First-principles data

We ran DFT-r2SCAN on a CrKO2(11-20) slab [P63/mmc, No. 194] (4.6 Å film) (remark: not the ground state) and found that its net moment is 0.8 μB/atom.

When the neutral point defect Va_Au (next to 8 Au and 6 Mg) in Au4Mg2Sn [C2/m, No. 12] (42-atom cell, from the pure elements) is calculated with DFT-r2SCAN (remark: doubtful), the defect formation energy is 0.4 eV.

We ran DFT-r2SCAN on Ag3Au3CuIn6Ni2 [R3, No. 146] and found that its energy of formation is -0.1 eV/atom.

When Ga3Ni4SnSr2 [C222, No. 21] is calculated with mBEEF, the density of states within about 0.4 eV of the Fermi level is 0.551 states/eV per atom.

When the point defect Hf_Ta in Cu2LiSe4Ta [P-42m, No. 111] (1 in 4) is calculated with DFT-PBEsol, the substitution energy is -0.2 eV.

We ran DD-RSH-CAM on a neutral P-on-As antisite (site 2 of 3) in GaAl4P2As3 [R3m] (70-atom cell) and found that its calculated widest gap near the Fermi level is 2.286 eV and its calculated gap between filled and empty levels is 2.286 eV.

When Ti3Ru [Cmcm] is calculated with r²SCAN+rVV10, the density of states within about 0.4 eV of the Fermi level is 0.935 states/eV per atom.

When an Ag3InMg2(010) slab [Cmmm, No. 65] (6.9 Å film) is calculated with DFT-HSE06, the calculated band gap is 0.0 eV.

We ran DFT-r2SCAN on the point defect Cl_Te (next to 2 Ba, 1 Ca and 3 Sr) in BaCaSr2Te4 [P2/m, No. 10] (1 in 16) and found that its lattice constant a is 8.229 Å, its lattice constant b is 4.711 Å, its lattice constant c is 8.215 Å, its mean distance from the doped site to its 6 nearest neighbours is 3.377 Å and its change in volume per atom is -1.615 %.

When the point defect Sb_Cd in B1 CdS (12.5% Sb) is calculated with DFT-r2SCAN, the lattice constant a is 5.497 Å, the mean distance from the doped site to its 6 nearest neighbours is 2.757 Å and the change in volume per atom is 2.426 %.

We ran PBEsol+DMFT on Al7Co2GeMn6 [P4mm, No. 99] (far pair) and found that its largest lasting moment of a d shell in the paramagnet is 2.594 μB and its largest instantaneous moment of a d shell is 2.991 μB.

Measurements on undoped HfO2 (phase not stated) find a band gap of 5.65 eV (indirect). When the point defect Si_O (3-fold site) in ferroelectric orthorhombic HfO2 (1 in 16) is calculated with evGW@r²SCAN, the calculated widest gap near the Fermi level is 3.288 eV and the calculated gap between filled and empty levels is 3.288 eV.

When the point defect Ge_As (site 1 of 4) in Al4As4CdSe [R3m, No. 160] (1 in 16) is calculated with DFT-r2SCAN, the substitution energy is 2.1 eV.

When N2SSbTi4 [P-6m2, No. 187] is calculated with DFT-PBEsol, the density of states within about 0.4 eV of the Fermi level is 0.508 states/eV per atom.

When the neutral point defect Al_Ni in Al2Cu2NiPtTi2 [P-4m2, No. 115] (32-atom cell, from the pure elements) is calculated with DFT-r2SCAN, the defect formation energy is 1.2 eV.

We ran DFT-PBEsol on the neutral point defect Au_La in AuCaCuLa [F-43m, No. 216] (32-atom cell) and found that its density of states within about 0.4 eV of the Fermi level is 0.659 states/eV per atom.

We ran DFT-HSE06 on a (100) film of Sr2ZnPAs (about 14 Å thick (on the ordered crystal's own axes)) and found that its ionization energy is 3.4 eV.

When a neutral Zn vacancy (site 4 of 4) in Cd2Zn4S3Se3 [P3m1] (48-atom cell) is calculated with DFT-PBEsol (remark: doubtful), the net spin moment of the cell is 0.141 μB and the largest spin moment on one atom is 0.017 μB.

We ran DFT-PBEsol on an orthorhombic CaGeO3 perovskite(100) slab (8.0 Å film) and found that its calculated smallest direct gap is 1.991 eV.

When the (010) surface of MoInO4 [Cmmm] (6.8 Å film) is calculated with r²SCAN+rVV10, the largest spin moment on one atom is 0.675 μB.

We ran DFT-HSE06 on AlAsGa5N5 [Cm, No. 8] and found that its density of states within about 0.4 eV of the Fermi level is 0.027 states/eV per atom.

When a Mo4VW8(0001) slab [R-3m, No. 166] (11.7 Å film) is calculated with PET-OMat-S (machine-learned potential), the surface energy is 3.2 J/m2.

We ran PET-OMat-S (machine-learned potential) on Ge substituting for As in BaMgAsF [P4/nmm] (1 in 8) and found that its substitution energy is 1.9 eV.

When a Hf3InTi2(010) slab [Cmmm, No. 65] (19.8 Å film) is calculated with DFT (LDA), the work function is 3.6 eV.

We ran r²SCAN+SOC on an Ir2Ti3Zn3(10-10) slab [P-62m, No. 189] (12.0 Å film) and found that its work function is 4.1 eV.

We ran DFT-r2SCAN on CoMn2S4 [C2/m, No. 12] (remark: not the ground state; doubtful: the cell isn't fully relaxed) and found that its volume is 16 Å³/atom.

When the (11-20) surface of O3-NaCoO2 [R-3m] (8.7 Å film) is calculated with DFT-r2SCAN (remark: doubtful: the run may have ended in a false, metastable or unconverged electronic or spin state), the net moment is 0.7 μB/atom.

We ran r²SCAN+rVV10 on the neutral point defect Mg_Ni in BMg2Ni3 [R-3m, No. 166] (24-atom cell, from the pure elements) and found that its defect formation energy is 1.4 eV.

We ran PET-OMat-S (machine-learned potential) on GeNi3Pd3Si2 [P-62m, No. 189] and found that its elastic constant C44 is 83.68 GPa, its Poisson's ratio (Hill average) is 0.361, its longitudinal speed of sound in a polycrystal is 5.265 km/s, its transverse speed of sound in a polycrystal is 2.455 km/s and its elastic Debye temperature is 349.3 K.

When Ir4Rh [I4/m, No. 87] is calculated with optB88-vdW, the density of states within about 0.2 eV of the Fermi level is 0.991 states/eV per atom.

We ran rev-vdW-DF2 on Ge4SSe3 [Pm] and found that its shear modulus (Hill average) is 19.62 GPa, its Young's modulus (Hill average) is 48.04 GPa and its Poisson's ratio (Hill average) is 0.224.

When the neutral point defect Cu_i in BH4Li [Ama2, No. 40] (48-atom cell, from the pure elements) is calculated with DFT-PBEsol, the defect formation energy is 2.8 eV.